First-principles data

Within r2SCAN, Zr in No. 194 (stretched along [21̄1̄0], otherwise unconstrained) is found to have a Young's modulus (at small strain) of 117 GPa.